First-principles data

Hf1 Mg1 Pt5(001) (P4/mmm) / r²SCAN / surface energy 1.2 J/m²